DFT results

Calculations on SiSe2 (P-3m1) with QSGW yield a least direct gap by QSGW of 2.45 eV.